Calculated properties

In₂Te in Cmcm, (100)-oriented surface, 6.5 Å thick film by HSE06 (remark: doubtful: it includes the strain energy of another functional's geometry) → surface energy per unit area 0.22 J/m²
LaCoN₃ in C2/m, neutral F interstitial, 30-atom cell, chemical potentials of the pure elements by MS1 (remark: doubtful: it includes the strain energy of another functional's geometry) → E_form -3.84 eV
BaTiS₄ in C2/c, (001)-oriented surface, 5.6 Å thick film by HISS → VBM depth below vacuum 6.06 eV
TaMo3 in P4/nmm, Ti substituting for Ta, 1 in 8 by r²SCAN+SOC → density of electronic states g(E) within roughly 0.4 eV on either side of the Fermi level 0.440 states/eV per atom